Simulation summary

Within r2SCAN-D4/SMD//B3LYP-D4, the oxidation of the Si–Ge bond in SiH(OH)2-GeH3 (a cluster model of SiGe) by aqueous H2O2 in the presence of HF (multi-step oxidation pathway, 3 extra explicit waters, 1 mol L⁻¹ pre-associated etchant) (remark: this method missed its lab check) is found to have a Gibbs energy of the product complex relative to the separated reactants (25 °C) of -462.4 kJ/mol.
Within LC-ωPBE-D3(BJ)/SMD//B3LYP-D4, the aqueous cleavage of the Sn-N bond of SnF3-NHSn(OH)3 (a cluster model of the oxidised surface of a nitride of Sn) by HF2⁻ (3 further explicit waters, etchant at 1 mol/L, a path on which the metal first binds the new group) (remark: this method missed its lab check; includes the metal's uptake of water; the metal may hold too few waters; forms with a further bridge, which can be much lower, were left out) is found to have a Gibbs energy of the product complex relative to the separated reactants (25 °C) of -245.2 kJ/mol.
the hydrolysis of the Ge-Ge bond in Ge(OH)2F-GeH3 (a cluster model of germanium) in aqueous solution (associative mechanism, in pure water, 3 extra water molecules treated explicitly) was studied in ωB97M-V/SMD//B3LYP-D4 (remark: this method missed its lab check; a structure keeps a stray imaginary mode), where its Gibbs energy of the product complex relative to the separated reactants (25 °C) equals 26.9 kJ/mol.
the aqueous cleavage of the Si-O bond of Si(OSiH3)F2-OSiH3 (a cluster model of SiO2) by water (2 further explicit waters, in pure water, associative path) was studied in ωB97M-V/SMD//B3LYP-D4 (remark: this method missed its lab check), where its Gibbs energy of the product complex relative to the separated reactants (25 °C) equals 30.5 kJ/mol.
Within ωB97M-V/C-PCM//B3LYP-D4, the aqueous cleavage of the Si-O bond of Si(OH)2-O in the ring Si(OH)2O(Si(OH)2O)3 (a cluster model of SiO2) by water (helped by H3PO4) (3 added explicit waters, c(etchant) = 1 mol/L, along the associative path) (remark: this method missed its lab check) is found to have a Gibbs energy of the product complex relative to the separated reactants (25 °C) of 11.2 kJ/mol.
acid hydrolysis of the Si–O bond in Si(OH)3-OAl(OH)2(H2O) (aluminum silicate cluster model) with H3O⁺ in aqueous solution (3 added explicit waters, c(etchant) = 1 mol/L, along the associative path) was studied in LC-ωPBE-D3(BJ)/SMD//B3LYP-D4 (remark: this method missed its lab check; includes the metal's uptake of water; the metal may hold too few waters; forms with a further bridge, which can be much lower, were left out), where its Gibbs energy of the product complex relative to the separated reactants (25 °C) equals 5.8 kJ/mol.
H2O2-mediated Sn–O bond scission in the SnO2 model cluster SnF3-OSn(OH)3 in water without cleavage of the etchant's O–O bond (3 added explicit waters, c(etchant) = 1 mol/L, via initial addition of the new group to the metal) was studied in ωB97M-V/C-PCM//B3LYP-D4 (remark: this method missed its lab check; includes the metal's uptake of water; the metal may hold too few waters; forms with a further bridge, which can be much lower, were left out), where its Gibbs energy of the product complex relative to the separated reactants (25 °C) equals -119.0 kJ/mol.
cleavage of the SiF2-Si back bond (the Si-Si bond) by aqueous F⁻ and NH4⁺ on an edge of a ten-atom Si cluster capped with H, representing a Si(100) face (extra explicit H2O: 3, etchant: 1 mol/L, preassociated, mechanism: associative) was studied in r2SCAN-D4/SMD//B3LYP-D4 (remark: this method missed its lab check), where its Gibbs energy of the product complex relative to the separated reactants (25 °C) equals -99.1 kJ/mol.
Within ωB97M-V/C-PCM//B3LYP-D4, aqueous-phase H3PO4 attack cleaving the Ti–N linkage of the TiF3-NH2 cluster representing an oxidized titanium nitride surface (3 added explicit waters, c(etchant) = 1 mol/L, via initial addition of the new group to the metal) (remark: this method missed its lab check; includes the metal's uptake of water; the metal may hold too few waters) is found to have a Gibbs energy of the product complex relative to the separated reactants (25 °C) of -147.9 kJ/mol.
aqueous-phase scission of the aluminum–oxygen bond in AlCl2(H2O)-OAl(OH)2(H2O) (a molecular model for Al2O3) by the HF2⁻ ion (3 added explicit waters, c(etchant) = 1 mol/L, via initial addition of the new group to the metal) was studied in PBE0-D3(BJ)/SMD//B3LYP-D4 (remark: this method missed its lab check; includes the metal's uptake of water; the metal may hold too few waters; forms with a further bridge, which can be much lower, were left out), where its Gibbs energy of the product complex relative to the separated reactants (25 °C) equals -57.3 kJ/mol.
Within r2SCAN-D4/SMD//B3LYP-D4, the HfF3-NH2 + HF2⁻ reaction in water (Hf–N cleavage, cluster model of an oxidized Hf nitride surface) (3 added explicit waters, c(etchant) = 1 mol/L, via initial addition of the new group to the metal) (remark: this method missed its lab check; includes the metal's uptake of water; the metal may hold too few waters) is found to have a Gibbs energy of the product complex relative to the separated reactants (25 °C) of -232.7 kJ/mol.